Calculated properties

formula & symmetry & system & functional & remark & result & experiment \\
\hline
AgNaCdSiS₄ & I4̄ & - & MACE-MPA-0 (machine-learned potential) & - & Hill-averaged shear modulus G_H 13.82 GPa; Hill-averaged Young's modulus 37.60 GPa; elastic stiffness constant C11 56.63 GPa; elastic stiffness constant C12 39.77 GPa; elastic stiffness constant C13 36.76 GPa; elastic stiffness constant C33 64.95 GPa & - \\
Y₅C & R3̄m & - & rVV10 & - & elastic stiffness constant C33 95.26 GPa; elastic stiffness constant C44 13.58 GPa; Poisson's ratio (Hill) 0.292; longitudinal wave speed c_L in a polycrystal 4.237 km s⁻¹; S-wave velocity of the polycrystalline material 2.294 km s⁻¹; Debye temperature Θ_D from the average sound velocity 251.3 K & - \\
PbCdSe₂ & P4̄m2 & - & vdW-DF-C09 & - & softest optical mode frequency at q = 0 (negative if unstable) -33.56 1/cm & - \\
CrCoNi₂ & P4/mmm & on the lattice of CrCoPt2 & GGA-PBEsol & doubtful & net magnetization 0.30 μB/atom & - \\
MgTi₂C & P6₃/mmc & - & GGA-PBEsol & - & ρ(300 K) 25.7 μΩ·cm & - \\
Zr₃B₄ & Immm & - & GGA-PBEsol & - & ΔE_f -0.89 eV atom⁻¹ & - \\
GePSe & P1̄ & - & HSE06+D3(BJ) & - & computed bandgap 1.02 eV & - \\
VIr2Ni2 & C2/m & - & r²SCAN & - & calculated density 14.70 g cm⁻³; average nearest-neighbor distance ⟨d_NN⟩ 2.556 Å; length of lattice vector a 8.140 Å; cell length b 3.690 Å; lattice constant c 5.740 Å; lattice angle β of the conventional cell 133.6 deg & - \\
α-gallium mononitride & - & +2% biaxial strain in the (11-20) plane & HSE06 & - & computed bandgap 2.83 eV & unstrained GaN (hexagonal, P63mc): band gap 3.4 eV \\
CaCd2Zn2Te5 & Imm2 & - & GGA-PBEsol & - & m_e* 0.11 m0 & - \\
MoRh & P4/mmm & - & PET-OMat-S (machine-learned potential) & without LO-TO splitting & maximum zone-center phonon frequency (no LO-TO splitting) 182 1/cm & - \\
TaPd₆Sb & P4/mmm & - & PET-OMAD-S (machine-learned potential) & - & softest optical mode frequency at q = 0 (negative if unstable) 76.93 1/cm & - \\
RbNaLi2Se2 & P4mm & - & HSE06 & doubtful: it includes the strain energy of another functional's geometry & ΔE_f -1.27 eV atom⁻¹ & - \\
Ge₃SeTe₂ & C2/c & - & HSE06 & - & computed bandgap 0.49 eV & - \\
La₃P₂Te & Immm & - & OFR2 & - & density of states within about 0.2 eV of the Fermi energy 0.326 states/eV per atom & - \\
Fr2AsOCl4F & I4mm & - & PET-MAD-S 1.6 (machine-learned potential) & - & maximum zone-centre phonon frequency ω_max of the modelled cell 819.9 1/cm; mixing energy relative to Fr₂AsOF₅ and Fr₂AsOCl₅ in the I4mm structure 18.97 meV/atom & - \\